Ta2N (P-3m1), self-supporting film (orientation (0001), thickness 1.96 nm), slab of 12 atomic layers cleaved to leave Ta 1.26 Å above the underlying N plane on each face by PBEsol + non-self-consistent spin-orbit coupling on rescaled r²SCAN geometries => density of states at the Fermi level 0.519 states/(eV atom)
Ti (P6_3/mmc), self-supporting film (orientation (10-11), thickness 1.11 nm), 10 atomic layers, Ti termination top and bottom, bulk-truncated d12 = 0.37 Å by PBEsol on rescaled r²SCAN geometries (remark: functionals differ widely on its moments) => density of states at the Fermi level 1.44 states/(eV atom)
HfAl3 (I4/mmm), self-supporting film (orientation (112), thickness 2.35 nm), D0₂₂ structure, 10 atomic layers by PBEsol + non-self-consistent spin-orbit coupling on rescaled r²SCAN geometries => density of states at the Fermi level 0.404 states/(eV atom)
Ir (Fm-3m), randomly distributed substitutional Br on Ir sites, concentration of 5.8 per 100 host sites by r²SCAN on PBEsol geometries => density of states at the Fermi level 0.89 states/(eV atom)
TiAl2 (Cmmm), antisite mixing between the sublattices, long-range order parameter S = -0.01 (S = 1 fully ordered, S = 0 fully random), ferromagnetic starting moments by PBEsol (remark: relaxed without spin) => density of states at the Fermi level 0.75 states/(eV atom), excess energy per atom over the defect-free crystal 0.209 eV atom⁻¹
NiSi (Pnma), randomly distributed substitutional Rh on Ni sites, concentration 6% on the nickel sublattice, 3.1 per 100 sites overall by LDA on PBEsol geometries => density of states at the Fermi level 0.27 states/(eV atom)
W (Im-3m), randomly distributed substitutional S on W sites, concentration of 6.0 per 100 host sites by LDA on PBEsol geometries (remark: not fully relaxed) => density of states at the Fermi level 0.48 states/(eV atom)
OsSi (Pm-3m), self-supporting film (orientation (100), thickness 3.09 nm), 21-layer slab, Si-terminated on both sides by PBEsol on rescaled r²SCAN geometries (remark: functionals differ widely on its moments) => density of states at the Fermi level 0.314 states/(eV atom)
NbSi2 (P6222), free-standing 0.58 nm diameter [10-10] nanowire, 15 atoms per repeat, as Nb5Si10 by RPBE on rescaled r²SCAN geometries (remark: partly reconstructed from the ideal cut) => density of states at the Fermi level 0.512 states/(eV atom)
Ta (Im-3m), randomly placed Ni atoms on Ta sites, 3.0 per 100 lattice sites by r²SCAN on PBEsol geometries => density of states at the Fermi level 1.1 states/(eV atom)
TaAs (I4_1md), self-supporting film (orientation (001), thickness 0.59 nm), 4 atomic layers thick, inequivalent surfaces, Ta-terminated top covered by an ordered nitrogen overlayer at 8.4 atoms nm⁻² by RPBE on rescaled r²SCAN geometries => N(EF) per atom of the conductor 1.09 states/(eV atom)
Ti30Si45O25 (amorphous), generated by melt quenching by LDA on PBEsol geometries (remark: its elements have begun to separate, so it may depend on the cell's size; a learned potential made the glass) => density of states at the Fermi level 0.45 states/(eV atom)
Ta2Si (I4/mcm), self-supporting film (orientation (101), thickness 1.76 nm), slab of 27 atomic layers cleaved to leave Ta 0.34 Å above the underlying Si plane on each face by RPBE on rescaled r²SCAN geometries => density of states at the Fermi level 0.681 states/(eV atom)
Rh (Fm-3m), randomly distributed substitutional Ag on Rh sites, concentration of 5.8 per 100 host sites by PBEsol => density of states at the Fermi level 1.3 states/(eV atom)
Ti60Al15O25 (amorphous), generated by melt quenching by LDA on PBEsol geometries (remark: a learned potential made the glass) => density of states at the Fermi level 0.79 states/(eV atom)
ScSi (Cmcm), random vacancies on the Si sublattice, defect concentration 12% on the Si sublattice, 6.2 per 100 sites overall, FM starting configuration by r²SCAN on PBEsol geometries (remark: from only two cells; this functional tends to overestimate metals' moments; relaxed without spin) => density of states at the Fermi level 0.55 states/(eV atom)